Computed values

Formula; Case; Theory; Remark; Elastic constant C11 [GPa]; Elastic constant C12 [GPa]; Elastic constant C13 [GPa]; Elastic constant C33 [GPa]; Elastic constant C44 [GPa]
lithium- and hafnium-codoped wurtzite GaN, with 4.17% and 8.33% of cation sites occupied, respectively; zero stress, one Ga42Hf4Li2N48 special quasirandom structure (SQS), single-domain; LDA; not checked against measurements; 321; 132; 108; 338; 84
calcium- and tin-codoped wurtzite AlN, with 4.17% and 4.17% of cation sites occupied, respectively; zero stress, one Al44Ca2Sn2N48 special quasirandom structure (SQS), single-domain; r2SCAN+rVV10; not checked against measurements; 372; 136; 110; 347; 110